RPBE + transition-state theory with a kT/h prefactor run on near-interface Si dangling bond with two O and one Si back-bonds at SiO2 on Si(110), 1.4 Å into the amorphous SiO2 from interface 1, total charge 0, reaction: Si-H + H2O → Si-OH + H2 (remark: one path at one site in one model; the products have a lower arrangement; not checked against measurements) finished: zero-point-corrected log10 of the reverse reaction rate in s⁻¹ at 125 °C = -5.7, zero-point-corrected log10 of the reverse reaction rate in s⁻¹ at 400 °C = 2.2
LC-ωPBE-D3(BJ)/SMD//B3LYP-D4 with no outer waters run on aqueous conversion of [Sc(HO2)(H2O)5]²⁺ (distorted pentagonal bipyramidal, singlet, ligand bound by 1 O and 1 OH, protonated at coordinated O) to [Sc(HO2)(H2O)6]²⁺ (dodecahedral, singlet, ligand bound by 1 O and 1 OH, protonated at coordinated O), balanced by liquid water; ligand, in any protonation state: peroxide (remark: not checked against measurements) finished: standard Gibbs energy change at 25 °C = 21.0 kJ mol⁻¹
r2SCAN+rVV10 run on Y-substituted m-phase Hf0.5Zr0.5O2 (P21/c) with an Y cation fraction of 6.25% and a compensating O-vacancy fraction of 1.56%, εxx = εyy = +3% referred to the polar phase's (111) plane, this phase's own lowest-energy orientation, one SQS realization, Hf15Zr15Y2O63 finished: effective coordination number (ECN) of O = 3.4, mean bond length at O sites = 2.135 Å
LAK run on CaRh3B2 in P6/mmm, r²SCAN geometry finished: ρ₀λ product along a (constant mean free path approximation) = 28.7 ×10⁻¹⁶ Ω m², resistivity–mean free path product for transport along c, constant-λ approximation = 16.8 ×10⁻¹⁶ Ω m², ρ0λ from the directionally averaged conductivity in the constant-mean-free-path approximation = 23.2 ×10⁻¹⁶ Ω m²
optB88-vdW//rev-vdW-DF2 run on H2 on the (0001) surface of ruthenium (remark: the same calculation in rev-vdW-DF2 missed its lab check on binding energies) finished: Gibbs adsorption energy within the harmonic approximation at 200 °C and 10 Pa = 0.48 eV, Gibbs adsorption energy within the harmonic approximation at 300 °C and 10 Pa = 0.67 eV, Gibbs adsorption energy within the harmonic approximation at 400 °C and 10 Pa = 0.86 eV
r2SCAN run on a-InGaZnO4 at a low density of 5.24 g/cm³, In atom (bonded to 5 O; 3.70 Å from the defect) at interstitial H (charge -1; as H on metal; nearest metals In at 1.8 Å, Zn at 2.7 Å, Zn at 2.7 Å, Ga at 2.9 Å and Ga at 3.3 Å) (remark: not checked against measurements; a learned potential made the glass; usually not the lowest form at this charge; without the cell's charged background, about 0.2 eV higher per unit of positive charge; with the core hole its sign may differ) finished: In 1s binding energy shift without final-state effects, relative to the In average in the defect-free film = 0.23 eV, initial-state indium 1s core-electron binding energy minus that of the same atom without the defect = -0.15 eV
CCSD(T)//ωB97X-D3(BJ) run on gas-phase dissociative ionization e⁻ + AlCl2(OEt) → AlCl(OEt) + Cl⁺ + 2 e⁻ (remark: not checked against measurements) finished: 0 K thermochemical threshold energy = 17.95 eV
rev-vdW-DF2 on r2SCAN+rVV10 geometries run on amorphous Al2O3, one Ar atom, at one cell's bottleneck, in a ring of 6 Al and 6 O atoms, centred 1.42 Å from the nearest atom of the undisturbed glass, closest contact Ar to Al 2.45 Å (remark: not checked against measurements; a learned potential made the glass; bonds of the glass change) finished: ETS − E_gas for permeation (TS: highest point of the easiest path through the glass, gas: free-gas reference state) = 4.63 eV
RPBE run on Al2Sc in Fd-3m, off-center C on Al's site (remark: not checked against measurements) finished: relative formation energy of C (most stable site = 0) under extreme Al-rich conditions, at which a native defect forms at no energy cost = 1.49 eV, relative formation energy of C (most stable site = 0) under extreme Sc-rich conditions, at which a native defect forms at no energy cost = 0.57 eV, defect formation energy relative to the lowest-energy C site, with chemical potentials halfway between their extremes = 1.03 eV
r2SCAN run on diamond-cubic Ge in Fd-3m, N on Ge's site, at the measured lattice, charge +1, Td symmetry, atom: the defect's N, with 4 Ge as neighbours finished: single-atom spring constant k_max along the stiffest direction with all other atoms clamped = 7.13 eV/Å², second-largest eigenvalue of the single-atom Hessian (all other atoms frozen) = 7.10 eV/Å², on-site IFC (softest axis, other atoms fixed) = 7.07 eV/Å²
CCSD(T) with measured sublimation enthalpies run on reaction Ir(CH2CHCH2)(CO)3(g) + 1/2 H2(g) → Ir(s) + CH3CHCH2(g) + 3 CO(g) finished: 298 K reaction enthalpy = 0.76 eV
HSE06 ΔSCF on r2SCAN+rVV10 geometries run on amorphous SiO2 with 4.1 Si-CH3 per nm², surface Si atom (bonded to 2 O and C, and to Cl of the adsorbate; 1.9 Å below the adsorbate-free surface's top heavy atom) beside reacted ZrCl4 (split into Cl3Zr (on O) and Cl (on Si)), coverage 0.69 per nm² (remark: its lab check passed, but had no case like this; one small patch, and a learned potential made the glass; other products may be lower) finished: silicon 2p3/2 ionisation energy referred to the adsorbate-free surface's vacuum level after calibration against a single measured line = 107.63 eV, Si 2p3/2 binding energy shift relative to the substrate peak = -0.47 eV
r2SCAN on HSE06 geometries run on beta-silicon nitride, vacancy–O defect pair (V(N)–O(N)), q = -1, S = 1/2, at the N site with 3 Si neighbors (avg. 1.73 Å) and the N site with 3 Si neighbors (avg. 1.74 Å), approximately Cs symmetry finished: combined contribution of all nitrogen atoms to the net spin magnetisation = 0.24 electrons, combined contribution of all oxygen atoms to the net spin magnetisation = 0.03 electrons, combined contribution of all silicon atoms to the net spin magnetisation = 0.73 electrons
RPBE//rev-vdW-DF2 run on TaCl4 in C2/m (remark: not checked against measurements) finished: ΔEf = -1.2 eV per atom; vs measured: formation enthalpy -705 kJ/mol (monoclinic, 298 K)
rev-vdW-DF2//r2SCAN+rVV10 run on clean silicon (111) surface with a 2×2 array of adatoms, reaction Ge2H6(g) → GeH3* + GeH3* (dissociative adsorption; GeH3 goes to the Si rest atom and GeH3 to the Si adatom) at an adatom and the nearest rest atom (bare Si and bare Si), lateral cell area of 1.54 nm² (remark: not checked against measurements) finished: ΔE_ads before reaction (negative if bound) = -0.40 eV, overall reaction energy, from the separated reactants to the product = -1.98 eV
HSE06 run on m-hafnium oxide, substitutional Sr impurity at the Hf site, net spin moment: 2 μB for charge +2, 1 μB for charge +1, metastable defect configuration for charge +1 (remark: the host also self-traps holes; from an extrapolated curve; such barriers missed their lab check, and real ones can be far lower) finished: Marcus barrier for hole capture in charge state +1 = 0.13 eV
r2SCAN run on amorphous indium zinc oxide with an atomic In:Zn ratio of 1:5, In atom (neighbours O at 2.10, 2.11, 2.18, 2.22 and 2.34 Å; nearest metal Zn at 3.01 Å; 6.63 Å from the defect) at an O vacancy (charge +1; the missing O was bonded to 2 In and 2 Zn; nearest metals Zn at 2.0 Å, In at 2.3 Å, Zn at 2.5 Å, In at 2.9 Å and Zn at 3.3 Å) (remark: a learned potential made the glass; it may ionize in a larger cell; this form is never the stable one in HSE06) finished: s-channel spin population in the atom's projector augmented-wave sphere = 0.004 electrons, p-electron spin moment of the atom within its PAW sphere = 0.000 electrons, on-site d spin population (PAW sphere) = 0.000 electrons
r2SCAN run on L1₁-ordered PtCu, r²SCAN geometry finished: ρ₀λ product along a (constant mean free path approximation) = 6.73 ×10⁻¹⁶ Ω m², resistivity–mean free path product for transport along c, constant-λ approximation = 15.3 ×10⁻¹⁶ Ω m², ρ0λ from the directionally averaged conductivity in the constant-mean-free-path approximation = 8.27 ×10⁻¹⁶ Ω m²
LAK on r2SCAN geometries run on ZnO:Lu (P63mc, [Lu] = 1.2×10²¹ cm⁻³, 2.78% of Zn sites), neutral dopants on a regular lattice, r2SCAN cell of the dopant-free crystal, SOC off (remark: not checked against measurements) finished: Fermi level relative to the conduction band minimum in the rigid-band model of the undoped host with the same number of electrons = 1.181 eV, D(EF) for rigid bands of the pure host at matched electron density = 2e+21 per eV per cm³
PBEsol on r2SCAN+rVV10 geometries run on 180° DW on (100) in tetragonal PbTi0.750Zr0.250O3, 180-site random alloy, single realization (remark: not checked against measurements) finished: domain wall energy density = 154 mJ/m², mean barrier for sideways motion of the flat domain wall by one step = 62 mJ/m²
r2SCAN with semicore states run on amorphous In-Ga-Zn-O (In:Ga:Zn = 2:1:1), Zn atom (bonded to 4 O at 1.97 to 2.04 Å), pristine, quenched model 3 (remark: such values missed their lab check; a learned potential made the glass) finished: ⁶⁷Zn NQCC (C_Q) = 18.8 MHz
transition-state theory on rev-vdW-DF2//r2SCAN+rVV10 run on bare cobalt(0001), reaction C6H17N2Si* + H2 → SiMe2(NMe2)2 + H* at a full inhibitor layer of bis(dimethylamino)dimethylsilane (bound by SiMe2(NMe2)2 → SiC6H17N2* + ½ H2; 0.7 per nm²), 1.47 nm² surface unit cell, gas-phase pressure of 10 Pa (remark: r2SCAN+rVV10 missed its lab check on layers' densities and losses; a higher saddle may lie on the way) finished: log10(k_rev/s⁻¹) at 250 °C = 6.1, log10 of the reaction probability at 250 °C = -2.6
detailed balance with unit sticking on rev-vdW-DF2 run on CH3CCH adsorbed on the Si-terminated C54 TiSi2(111) surface (remark: this method missed its lab check on binding energies) finished: desorption rate constant at 200 °C, log10(k/s⁻¹) = -6.6, desorption rate constant at 300 °C, log10(k/s⁻¹) = -2.4, desorption rate constant at 400 °C, log10(k/s⁻¹) = 0.5
r2SCAN run on amorphous In-Ga-Zn-O (In:Ga:Zn = 4:2:3), O atom (bonded to 1 In and 2 Ga; 2.84 Å from the defect) at an O vacancy holding one H (charge +1; as H on metal; the missing O was bonded to 2 In and 2 Zn; nearest metals In at 2.0 Å, Zn at 2.2 Å, In at 2.3 Å, Zn at 2.6 Å and In at 3.4 Å) (remark: not checked against measurements; a learned potential made the glass; without the cell's charged background, about 0.2 eV higher per unit of positive charge; with the core hole its sign may differ) finished: O 1s binding energy shift without final-state effects, relative to the O average in the defect-free film = 0.43 eV, initial-state oxygen 1s core-electron binding energy minus that of the same atom without the defect = 0.06 eV
r2SCAN + a Boltzmann size-effect model run on D022 Al3Ta in I4/mmm, averaged over orientations, single crystal with fully diffuse surfaces, D022 structure (remark: not checked against measurements; its bulk resistivity comes from a calculation that missed its lab check) finished: thin-film resistivity at 295 K and 5 nm thickness = 81.9 μΩ·cm, thin-film resistivity at 295 K and 10 nm thickness = 56.0 μΩ·cm, thin-film resistivity at 295 K and 20 nm thickness = 41.0 μΩ·cm, thin-film resistivity at 295 K and 50 nm thickness = 30.7 μΩ·cm
ωB97M-V//ωB97X-D3(BJ) run on gas-phase reaction Al(CH3)3 + cyclo[NHSiH2NHSiH2] → Al(cyclo[NSiH2NHSiH2])(CH3)2 + CH4, second reactant: a molecular model of a silazane ring of two Si; surface modeled: silicon nitride finished: Eckart-barrier tunneling enhancement factor at the highest saddle point at 100 °C = 2.5, Eckart-barrier tunneling enhancement factor at the highest saddle point at 200 °C = 1.8, Eckart-barrier tunneling enhancement factor at the highest saddle point at 300 °C = 1.5, Eckart-barrier tunneling enhancement factor at the highest saddle point at 400 °C = 1.4
RPBE//rev-vdW-DF2 run on CCHCHCHCHC_ads → CHCHCHC_ads + CHC_ads step on the Ru/Si-terminated surface of CsCl-type RuSi(110) (remark: not checked against measurements) finished: surface reaction energy ΔE, each adsorbate in its own cell = 0.97 eV
PBEsol run on InP (indium phosphide), substitutional O impurity at the P site, charge state +1 finished: onsite force constant Φii of the oxygen atom along any direction = 5.3 eV/Å²
RPBE//r2SCAN+rVV10 run on H/Si0.5Ge0.5(100)-(2×1) at a coverage of one H on each dimer atom, etch step (*Ge)2(*GeH)Si(OH) + H2O(g) + H2O(g) → (*Ge)2Si(OH)2 + *GeH2 + H2O(g) (H2O breaking the Si-Ge dimer bond, with a second H2O as the proton's relay), at the Si atom initially bonded to one O (1.66 Å) and three Ge (2.39, 2.39, 2.46 Å), 2.46 Å bond cleaved, 1.22 nm² surface cell (remark: not checked against measurements; one random arrangement of the alloy) finished: co-adsorption energy of the two reactant molecules (negative if bound) = -0.37 eV, net energy change from isolated reactants to isolated products = -0.31 eV, overall reaction energy at the best site identified (reactants and products both separated) = -0.36 eV, energy of the adsorbed products relative to the separated reactants = -0.29 eV, desorption energy of the gas-phase product = -0.02 eV
LAK on r2SCAN geometries run on amorphous form of In2O3, O atom (bonded to 3 In; 2.93 Å from the defect) at interstitial H (charge +1; as a hydroxyl; nearest metals In at 2.6 Å, In at 2.6 Å, In at 2.9 Å, In at 3.0 Å and In at 3.2 Å) (remark: such values missed their lab check; a learned potential made the glass) finished: NQCC C_Q for ¹⁷O = 4.44 MHz
HSE06 ΔSCF on r2SCAN geometries run on amorphous In-Ga-Zn-O (In:Ga:Zn = 3:2:1), O atom (neighbours Ga at 1.82 Å (which has 4 O), In at 2.04 Å (4 O), In at 2.18 Å (5 O); 2.54 Å from the defect) at an O vacancy holding one H (charge +1; as H on metal; the missing O was bonded to 3 In and 1 Ga; nearest metals In at 1.9 Å, In at 2.2 Å, In at 2.6 Å, Ga at 2.7 Å and In at 3.8 Å) (remark: not checked against measurements; a learned potential made the glass; without the cell's charged background, about 0.2 eV higher per unit of positive charge) finished: oxygen 1s core-level binding energy minus its mean value in the film without defects = 0.54 eV
HSE06 on r2SCAN+rVV10 geometries run on tetragonal (P42/nmc) phase of Hf0.5Zr0.5O2 doped with Ba on 6.25% of cation sites, with 3.12% of the O sites vacant for charge compensation, no applied stress, one SQS realization with cell contents Hf15Zr15Ba2O62 (remark: not checked against measurements; the tetragonal cell is distorted, and is tetragonal only on average) finished: HOMO energy relative to the polar Pca2_1 phase, anion-aligned = -0.06 eV, CBM relative to the polar Pca21 phase's CBM, anion-aligned = 0.15 eV